Computed values

Q: What does SCAN0 give for Mg2AgAlS4 (space group #40)?
A: The theoretical band gap is 3.5 eV.